- alpha-quartz SiO2 (space group P3221), Al on Si's site next to Sn on Si's site, net spin 2 μB at charge +1 and 1 μB at charge 0, in a metastable form at charge 0: r²SCAN (remark: one charge would lose its carrier to a band; depends on the cell's size; this method missed its lab check) transition level above valence band (+1/0) -0.20 eV, transition level below conduction band (+1/0) 6.81 eV
- AlN(10-10) surface with one OH on every surface Al atom and one H on every surface N atom, etch step *Al + *OH + HCl(g) + H2O(g) → *Al-Cl + H2O(g) + H2O(g) (HCl turning OH into H2O, with H2O as the proton's relay), 0.93 nm² supercell: HSE06-D3(BJ)//r2SCAN+rVV10 (remark: not checked against measurements; a higher saddle may lie on the way; the saddle covers only a later part of the step; the saddle covers only part of the step; the surface is metastable, as it has a lower form) reverse barrier (from an intermediate) 0.66 eV
- gaseous TeCl, name: tellurium monochloride: binary-encounter-Bethe (BEB) theory on G0W0 levels//ωB97X-D3(BJ) (remark: not checked against measurements) total electron-impact ionization cross section at 70 eV 8.93 Å², total electron-impact ionization cross section at 100 eV 8.20 Å², total electron-impact ionization cross section at 200 eV 5.99 Å², total electron-impact ionization cross section at 500 eV 3.29 Å², total electron-impact ionization cross section at 1000 eV 1.94 Å²
- Si(100)-(2×1), with one NH2 and one H on each dimer, and every NH2 on the same side of the row, etch step (*Si)2(*SiH)Si(NH2) + HF(g) → (*Si)(*SiH)SiF(NH2) + *SiH (HF breaking the Si-Si back bond), 1.18 nm² cell: r2SCAN+rVV10 (remark: this method missed its lab check on barriers) activation barrier (from the adsorbed state) 1.75 eV, transition-state energy (relative to the separated reactants) 0.95 eV, reverse barrier 1.72 eV